## WTi₄ (P2₁/m)
optPBE-vdW results
theoretical E_gap: 0.00 eV

## L12 Fe3Ni (Pm-3m), (111) surface, 4.0 Å film
DFT (r2SCAN) results
DOS within ~0.2 eV of EF: 0.881 states/eV per atom
spin polarization near the Fermi level: -51.52 %
maximum atom-resolved spin moment: 2.973 μB

## Ta4GaTe2Se2S4 (Imm2)
r²SCAN+SOC results
DOS within ~0.4 eV of EF: 0.299 states/eV per atom

## Sr₂SiO₄ (Fddd)
DFT (PBEsol) results
heat of formation: -3.07 eV per atom
measured: Sr2SiO4 (phase not stated): formation enthalpy = -2304.5 kJ/mol (298 K)

## Sn2CdHgS4 (P2/m)
DFT (PBEsol) results
DOS within ~0.4 eV of EF: 0.209 states/eV per atom

## ordered In₀.₈Al₀.₂P₀.₄As₀.₆ (P1), neutral In vacancy (site 2 of 4), 30-atom cell
hybrid DFT (HSE06) results
remark: doubtful
theoretical maximum gap around the Fermi energy: 0.406 eV
total spin moment ms of the cell: 1.003 μB

## HfFe4Ge2 (P42/mnm), (100) surface, 6.9 Å film
hybrid DFT (HSE06) results
net spin moment: 1.60 μB per atom

## (100)-oriented CaBa₈ surface (I4/mmm), 19.1 Å film
DFT (PBEsol) results
surface energy σ: 0.44 J/m2